First-principles data

At the r2SCAN+U level, GaTiO3 (#55) shows a formation energy of -2.66 eV per atom. According to r2SCAN+rVV10, V2MnCo3 (#164) has a formation energy of -0.18 eV per atom. According to r2SCAN+rVV10, LaLuTe3 (Pnma) has a formation energy of -1.69 eV per atom. At the r2SCAN+U+rVV10 level, copper monoxide (CuO) (#131) shows a formation energy of -0.81 eV per atom. Experiment gives CuO (C2/c) a formation enthalpy of -37.1 kcal/mol, or -0.804 eV/atom (298 K). At the r2SCAN+rVV10 level, Zn2Nb2Te5 (#1) shows a formation energy of -0.48 eV per atom. At the r2SCAN+U+rVV10 level, SnVF4 (#14) shows a formation energy of -2.71 eV per atom. At the r2SCAN+U level, YFeSc2O6 (#7) shows a formation energy of -3.37 eV per atom. According to DFT (r2SCAN), Ti6AsSe8 (#148) has a formation energy of -1.23 eV per atom. At the r2SCAN+rVV10 level, Cu3Ga2P4 (#166) shows a formation energy of -0.22 eV per atom. At the DFT (r2SCAN) level, Mg3MoN4 (#1) shows a formation energy of -0.90 eV per atom. At the DFT (r2SCAN) level, Cs4GeO3(NH2)2 (P21/c) shows a formation energy of -1.07 eV per atom. According to DFT (r2SCAN), Ca3TiO5 (#2) has a formation energy of -3.26 eV per atom.